First-principles data

compound, system, method, remark, adsorption energy before reaction (negative if bound) [eV]
α-cristobalite SiO2(101) with a single-silanol surface concentration of 4.9 × 10¹⁴ cm⁻², "reaction Zn-O-H* + SiH(NMe2)3 → Zn-O-SiH(NMe2)2* + HNMe2 (next cycle's ligand exchange; following O-H* + ZnMe2 → O-ZnMe* + CH4 and then O-ZnMe* + H2O → O-Zn(OH)* + CH4; the grafted Zn is bonded to one O and one OH of the surface), 1.63 nm² cell", HSE06-D3(BJ)//r2SCAN+rVV10, not checked against measurements; includes a rearrangement of the surface; other bonds change too; the reference surface relaxed to a lower form, -1.01